DFT (r2SCAN) predicts that a junction of two C11b-phase MoSi2(110) electrodes with interfacial Cl at an areal density of 11.3 atoms nm⁻² (listed from the bottom up, close-packed rows parallel) (remark: an idealized interface) has a mean Bader charge of the interlayer's Cl atoms of -0.66 e, a shortest Cl-Si distance of 2.15 Å and a shortest Cl-Mo distance of 2.40 Å.
DFT (r2SCAN) predicts that the fcc iridium (001) junction containing 6.8 chlorine atoms per square nanometre at the interface (listed from the bottom up, close-packed rows parallel) (remark: an idealized interface; a lower structure may exist) has a mean Bader charge of the interlayer's Cl atoms of -0.36 e and a shortest Cl-Ir distance of 2.33 Å.